Calculated properties

crystal	case	theory	remark	result
breakdown of CH2CHCHCO already adsorbed on iridium (211) into CH2CHCH* and CO*	-	harmonic transition-state theory on r²SCAN+rVV10//rev-vdW-DF2	the same calculation in rev-vdW-DF2 missed its lab check on barriers; the saddle is mainly another motion than the bond's breaking	log10 of the forward rate constant in s⁻¹ (200 °C) 9.9; log10 of the forward rate constant in s⁻¹ (300 °C) 10.3; log10 of the forward rate constant in s⁻¹ (400 °C) 10.6; log10 of the backward rate constant in s⁻¹ (300 °C, per site at unit coverages) -1.4; log10 of the reaction probability per collision from the gas (300 °C) 0.0
surface reaction CHNH2_ads → CHNH_ads + H_ads on Al3Sc(111), Al/Sc termination	-	harmonic transition-state theory on RPBE//rev-vdW-DF2	-	log10 of the forward rate constant in s⁻¹ (200 °C) 2.1; log10 of the forward rate constant in s⁻¹ (300 °C) 4.1; log10 of the forward rate constant in s⁻¹ (400 °C) 5.5; log10 of the backward rate constant in s⁻¹ (300 °C, per site at unit coverages) 2.2
reaction TiF4* + Si* → TiF3* + SiF* on Si-terminated C54-TiSi2(111)	-	harmonic transition-state theory on RPBE//rev-vdW-DF2	the surface itself rearranges; the saddle is only one stage's, and another may be higher; DFT didn't follow the whole path	log10 of the forward rate constant in s⁻¹ (200 °C, per site at unit coverages) 4.3; log10 of the forward rate constant in s⁻¹ (300 °C, per site at unit coverages) 5.6; log10 of the forward rate constant in s⁻¹ (400 °C, per site at unit coverages) 6.6
surface reaction HCHO_ads → CH2_ads + O_ads on NiAl(110), Al/Ni termination	-	harmonic transition-state theory on r²SCAN+rVV10//rev-vdW-DF2	the same calculation in rev-vdW-DF2 missed its lab check on barriers	log10 of the forward rate constant in s⁻¹ (200 °C) 6.9; log10 of the forward rate constant in s⁻¹ (300 °C) 8.1; log10 of the forward rate constant in s⁻¹ (400 °C) 8.9; log10 of the backward rate constant in s⁻¹ (300 °C, per site at unit coverages) 1.8; log10 of the reaction probability per collision from the gas (300 °C) 0.0
cleavage of NH* to H* + N* on Mo(110) predosed to a coverage of 7.1 NH/nm²	1.12 nm² of surface per periodic cell	harmonic transition-state theory on r²SCAN+rVV10//rev-vdW-DF2	the same calculation in rev-vdW-DF2 missed its lab check on clean surfaces' barriers; the layer rearranges into a higher form than its reference, and a lower one may exist; the layer has a lower arrangement that the search missed; the search may have missed a lower arrangement of the layer	log10 of the forward rate constant in s⁻¹ (200 °C) 2.1; log10 of the forward rate constant in s⁻¹ (300 °C) 4.1; log10 of the forward rate constant in s⁻¹ (400 °C) 5.5
CoF* + * → Co* + F* on Co(0001), with * a surface site	-	harmonic transition-state theory on optB88-vdW//rev-vdW-DF2	the same calculation in rev-vdW-DF2 missed its lab check on barriers	log10 of the forward rate constant in s⁻¹ (200 °C) 5.5; log10 of the forward rate constant in s⁻¹ (300 °C) 6.6; log10 of the forward rate constant in s⁻¹ (400 °C) 7.5; log10 of the backward rate constant in s⁻¹ (300 °C, per site at unit coverages) 10.1
reaction Rh(Me-amd)(CO)* → Rh(Me-amd)* + CO* on Si-terminated MnP-type RhSi(011) (axes b < a < c)	Me-amd: N,N'-dimethylacetamidinate	harmonic transition-state theory on r²SCAN+rVV10//rev-vdW-DF2	the same calculation in rev-vdW-DF2 missed its lab check on barriers	log10 of the forward rate constant in s⁻¹ (200 °C) -1.7; log10 of the forward rate constant in s⁻¹ (300 °C) 0.8; log10 of the forward rate constant in s⁻¹ (400 °C) 2.6; log10 of the backward rate constant in s⁻¹ (300 °C, per site at unit coverages) 7.1
reaction RhCp(CO)2* → Rh(cyclo[CCHCHCHCH])(CO)2* + H* on Rh(111) precovered with 1.3 (Cp) per nm²	1.57 nm² of surface per periodic cell	harmonic transition-state theory on optB88-vdW//rev-vdW-DF2	the same calculation in rev-vdW-DF2 missed its lab check on clean surfaces' barriers; it may split as it lands; the barrier may be too high, as the path starts above the reactants' lowest state; may be too fast, as any rise to the separated fragments isn't counted	log10 of the forward rate constant in s⁻¹ (200 °C) 5.6; log10 of the forward rate constant in s⁻¹ (300 °C) 6.8; log10 of the forward rate constant in s⁻¹ (400 °C) 7.7
CO2(ad) → CO(ad) + O(ad) on β-Mo2N(001) (Mo/N-terminated)	-	harmonic transition-state theory on rev-vdW-DF2	this method missed its lab check on barriers; the barrier may be too low, as DFT didn't follow the whole path	log10 of the forward rate constant in s⁻¹ (200 °C) 7.2; log10 of the forward rate constant in s⁻¹ (300 °C) 8.2; log10 of the forward rate constant in s⁻¹ (400 °C) 8.9; log10 of the backward rate constant in s⁻¹ (300 °C, per site at unit coverages) 5.0; log10 of the reaction probability per collision from the gas (300 °C) 0.0
the reaction CH3CH2CH2CH* → CH3CH2CH2C* + H* on Ru(10-15)	-	harmonic transition-state theory on rev-vdW-DF2	this method missed its lab check on barriers	log10 of the forward rate constant in s⁻¹ (200 °C) 12.8; log10 of the forward rate constant in s⁻¹ (300 °C) 12.9; log10 of the forward rate constant in s⁻¹ (400 °C) 13.0; log10 of the backward rate constant in s⁻¹ (300 °C, per site at unit coverages) 5.6
*Al(CH3)2Cl + *RhCl(CO)2 → *Al(CH3)2Cl2 + *Rh(CO)2 on the mixed Al/Rh-terminated RhAl(110) surface	-	harmonic transition-state theory on rev-vdW-DF2	this method missed its lab check on barriers; close to its periodic image, so may depend on the cell's size; only an estimate, as no saddle converged; further bonds break past the saddle	log10 of the forward rate constant in s⁻¹ (200 °C, per site at unit coverages) 5.4; log10 of the forward rate constant in s⁻¹ (300 °C, per site at unit coverages) 6.6; log10 of the forward rate constant in s⁻¹ (400 °C, per site at unit coverages) 7.4; log10 of the backward rate constant in s⁻¹ (300 °C, per site at unit coverages) 2.6
Al(CH3)Cl2(ads) → AlCl2(ads) + CH3(ads) on mixed-terminated (Al/Co) CoAl(110)	-	harmonic transition-state theory on rev-vdW-DF2	this method missed its lab check on barriers	log10 of the forward rate constant in s⁻¹ (200 °C) 7.1; log10 of the forward rate constant in s⁻¹ (300 °C) 7.9; log10 of the forward rate constant in s⁻¹ (400 °C) 8.5; log10 of the backward rate constant in s⁻¹ (300 °C, per site at unit coverages) 5.2; log10 of the reaction probability per collision from the gas (300 °C) 0.0
the reaction SiI3N(CH3)2* → N(CH3)2* + SiI3* on Si-terminated tetragonal WSi2(112)	-	harmonic transition-state theory on rev-vdW-DF2	this method missed its lab check on barriers; only an estimate, as no saddle converged; further bonds break past the saddle	log10 of the forward rate constant in s⁻¹ (200 °C) 9.7; log10 of the forward rate constant in s⁻¹ (300 °C) 10.1; log10 of the forward rate constant in s⁻¹ (400 °C) 10.5; log10 of the backward rate constant in s⁻¹ (300 °C, per site at unit coverages) -1.9; log10 of the reaction probability per collision from the gas (300 °C) 0.0
surface reaction CH3OH_ads → CH2OH_ads + H_ads on NiSi(111), Ni/Si termination	-	harmonic transition-state theory on rev-vdW-DF2	this method missed its lab check on barriers	log10 of the forward rate constant in s⁻¹ (200 °C) -2.3; log10 of the forward rate constant in s⁻¹ (300 °C) 0.4; log10 of the forward rate constant in s⁻¹ (400 °C) 2.3; log10 of the backward rate constant in s⁻¹ (300 °C, per site at unit coverages) -3.2; log10 of the reaction probability per collision from the gas (300 °C) -9.1
the reaction N(CH3)2* + NH3* → HN(CH3)2* + NH2* on Hf/N-terminated HfN(100)	-	harmonic transition-state theory on optB88-vdW//rev-vdW-DF2	the same calculation in rev-vdW-DF2 missed its lab check on barriers; the program warned about an electronic state; a lower minimum lies just before the saddle	log10 of the forward rate constant in s⁻¹ (200 °C, per site at unit coverages) 10.1; log10 of the forward rate constant in s⁻¹ (300 °C, per site at unit coverages) 10.2; log10 of the forward rate constant in s⁻¹ (400 °C, per site at unit coverages) 10.3
reaction MoCl5* + H* → MoCl4* + HCl* on Si-terminated tetragonal MoSi2(112) precovered with 7.3 H per nm²	1.24 nm² of surface per periodic cell	harmonic transition-state theory on RPBE//rev-vdW-DF2	the layer rearranges into a higher form than its reference, and a lower one may exist; it may split as it lands; the surface itself rearranges; the barrier may be too low, as DFT didn't follow the whole path; DFT didn't follow the whole path; may be too fast, as any rise to the separated fragments isn't counted	log10 of the forward rate constant in s⁻¹ (200 °C, per site at unit coverages) -8.6; log10 of the forward rate constant in s⁻¹ (300 °C, per site at unit coverages) -4.8; log10 of the forward rate constant in s⁻¹ (400 °C, per site at unit coverages) -2.2